Simulation summary

* monoclinic HfO$_{2}$ [P2$_{1}$/c, no. 14], Bi substitutional on Hf (BiHf), M$_{tot}$ = 0 μ_B at q = +1, M$_{tot}$ = 1 μ_B at q = 0: DFT (r2SCAN) (remark: one charge is never the lowest (negative U); such values missed their lab check) reorganization energy in charge state +1, from the optimized geometry of charge state 0 0.91 eV, HR factor, q = +1, starting at the q = 0 geometry 16, effective phonon energy ħΩ in charge state +1, along the +1/0 configuration coordinate 51 meV, reorganization energy in charge state 0, from the optimized geometry of charge state +1 1.02 eV, HR factor, q = 0, starting at the q = +1 geometry 18, effective phonon energy ħΩ in charge state 0, along the +1/0 configuration coordinate 50 meV
* alpha-GaN, Pd substitutional on Ga (PdGa), M$_{tot}$ = 3 μ_B at q = 0, M$_{tot}$ = 2 μ_B at q = -1: HISS (remark: such values missed their lab check) reorganization energy in charge state 0, from the optimized geometry of charge state -1 0.51 eV, HR factor, q = 0, starting at the q = -1 geometry 8.8, effective phonon energy ħΩ in charge state 0, along the 0/-1 configuration coordinate 50 meV, reorganization energy in charge state -1, from the optimized geometry of charge state 0 0.53 eV, HR factor, q = -1, starting at the q = 0 geometry 9.5, effective phonon energy ħΩ in charge state -1, along the 0/-1 configuration coordinate 49 meV
* monoclinic ZrO$_{2}$, S substitutional on O (SO), on O bonded to 3 Zr at 2.09 Å on average, magnetization 0 μB per cell at charge +6 and 1 μB per cell at charge +5, not the lowest-energy form at charge +5: hybrid DFT (HSE06) (remark: it has rearranged away from the named sites; one charge is never the lowest (negative U); an unsure charge correction; from an extrapolated curve; such values missed their lab check) reorganization energy in charge state +5, from the optimized geometry of charge state +6 0.77 eV, HR factor, q = +5, starting at the q = +6 geometry 16
* 4H-SiC, Re substitutional on Si (ReSi), k configuration on the Si sublattice, M(q = +1) = 2 μ_B, M(q = 0) = 1 μ_B: DD-r²SCAN (remark: such values missed their lab check) reorganization energy in charge state +1, from the optimized geometry of charge state 0 0.29 eV, HR factor, q = +1, starting at the q = 0 geometry 7.1, effective phonon energy ħΩ in charge state +1, along the +1/0 configuration coordinate 32 meV, reorganization energy in charge state 0, from the optimized geometry of charge state +1 0.26 eV, HR factor, q = 0, starting at the q = +1 geometry 6.5, effective phonon energy ħΩ in charge state 0, along the +1/0 configuration coordinate 30 meV
* InGaZnO$_{4}$ [P2/m, no. 10], complex of H at an interstitial site and F at an interstitial site (H$_{\mathrm{i}}$–F$_{\mathrm{i}}$), ordered-cation model, N↑ − N↓ equivalent to 2 μB at q = +2 and 1 μB at q = +1: DD-r²SCAN (remark: the same atoms are lower as another defect; from an extrapolated curve; such values missed their lab check) reorganization energy in charge state +2, from the optimized geometry of charge state +1 1.19 eV, HR factor, q = +2, starting at the q = +1 geometry 35
* quartz (SiO$_{2}$) [P3$_{2}$21, no. 154], Ge substitutional on Si (GeSi), M$_{tot}$ = 0 μ_B at q = 0, M$_{tot}$ = 1 μ_B at q = -1: DFT (r2SCAN) (remark: the same atoms are lower as another defect; from an extrapolated curve; such values missed their lab check) reorganization energy in charge state -1, from the optimized geometry of charge state 0 2.61 eV
* α-Al$_{2}$O$_{3}$, vacancy on the Al sublattice (VAl), spin magnetic moments of 2 and 1 μB in charge states -1 and -2, respectively, metastable in charge state -1: HISS (remark: such values missed their lab check) reorganization energy in charge state -1, from the optimized geometry of charge state -2 1.58 eV, HR factor, q = -1, starting at the q = -2 geometry 23, effective phonon energy ħΩ in charge state -1, along the -1/-2 configuration coordinate 63 meV, reorganization energy in charge state -2, from the optimized geometry of charge state -1 1.71 eV, HR factor, q = -2, starting at the q = -1 geometry 23, effective phonon energy ħΩ in charge state -2, along the -1/-2 configuration coordinate 68 meV
* Si-I, complex of Sn on a lattice site and S on a lattice site (SnSi–SSi), M$_{tot}$ = 1 μ_B at q = +1, M$_{tot}$ = 0 μ_B at q = 0: hybrid DFT (HSE06) (remark: such values missed their lab check) reorganization energy in charge state +1, from the optimized geometry of charge state 0 0.02 eV, HR factor, q = +1, starting at the q = 0 geometry 0.57, effective phonon energy ħΩ in charge state +1, along the +1/0 configuration coordinate 31 meV, reorganization energy in charge state 0, from the optimized geometry of charge state +1 0.02 eV, HR factor, q = 0, starting at the q = +1 geometry 0.56, effective phonon energy ħΩ in charge state 0, along the +1/0 configuration coordinate 30 meV